Simulation summary

Compound  System  Method  Remark  Energy change on moving the solute from a substitutional site in bulk RuAl to the segregation site [eV]
Cl substituting for Al at the Σ5 (310)[001] symmetric tilt grain boundary in CsCl-type RuAl  substituting for Al 0.7 Å from the boundary plane, one solute atom per 0.84 nm²  r2SCAN  not checked against measurements  -0.77